Calculated properties

Formula, Case, Theory, Computed electronic band gap [eV]
TiS2, sheet, DFT (r2SCAN), 0.35